First-principles data

Crystal	Case	Theory	Remark	Energy change on moving the defect from bulk RuAl to the boundary (negative if energetically favourable) [eV]
diffusion of the interstitial H along the coincidence interface of RuAl(110) with Ti-terminated TiN(111)	lattices matched 13:21 by surface cells, in-plane rotation 11.3°, TiN lattice strained to fit by 1.7% and -1.2%	r²SCAN	this method missed its lab check; an idealized interface	-0.63